Calculated properties

crystal	space group	method	bulk modulus [GPa]
AgAsO₂	C2/m	SevenNet-0 (machine-learned potential)	21